DFT results

[DFT (LDA)] Fe2Co5Ni in I4/mmm, ε_[001] = -2%, uniaxial: strain-induced change in total energy = 1.974 meV atom⁻¹, uniaxial normal stress (compression negative) = -3.147 GPa
[DFT-PBEsol] InGaAlSb3 in P1, P1-ordered: mean atomic volume = 26.6 Å³ per atom
[DFT (r2SCAN)] Cu4P6N12O in I-43m: mean atomic volume = 11.1 Å³ per atom
[hybrid DFT (HSE06)] NaAlSnPbO6 in R3: theoretical E_g^dir = 2.503 eV